Calculated properties

FeB (space group Pnma) by PBEsol => longest distance from B to its first shell of neighbours 1.793 Å
monoclinic Ni4B3, +1.5% biaxial strain parallel to (100) by PBE => longest distance from B to its first shell of neighbours 2.128 Å, strain normal to the (100) plane -1.056 %
FeCoB2 (space group P21/m), +1.5% uniaxial strain along [010] by PBE => longest distance from B to its first shell of neighbours 1.835 Å, mean transverse strain -0.552 %
RuB4 (space group Pnnm), uniaxial [100] strain of +1.2% by PBE => longest distance from B to its first shell of neighbours 2.229 Å, mean transverse strain -0.414 %
Al2MnVB2 (space group Amm2), +2% biaxial strain parallel to (001) by PBEsol => longest distance from B to its first shell of neighbours 1.739 Å, strain normal to the (001) plane -1.718 %
AlB5N6 (space group Cm), +0.8% biaxial strain in the (001) plane by LDA => longest distance from B to its first shell of neighbours 1.644 Å, strain normal to the (001) plane -0.252 %
Fe2MoB4 (space group Immm), uniaxial [010] strain of -1% by PBEsol => longest distance from B to its first shell of neighbours 2.057 Å, mean transverse strain 0.348 %
FeNiB2 (space group Imma), +3% biaxial strain in the (001) plane by PBEsol => longest distance from B to its first shell of neighbours 2.183 Å, strain normal to the (001) plane -2.042 %
Al3B4N6P (space group Imm2), +1% biaxial strain parallel to (100) by PBE => longest distance from B to its first shell of neighbours 1.704 Å, strain normal to the (100) plane -0.446 %
MoCo2B4 (space group Immm) by PBE => longest distance from B to its first shell of neighbours 2.061 Å
orthorhombic OsB2 (space group Pmmn), 12 GPa by r²SCAN => longest distance from B to its first shell of neighbours 1.880 Å, change in volume -3.387 %
Ni3FeB2 (space group Fmm2), +0.75% biaxial strain parallel to (100) by PBE => longest distance from B to its first shell of neighbours 2.167 Å, strain normal to the (100) plane -0.717 %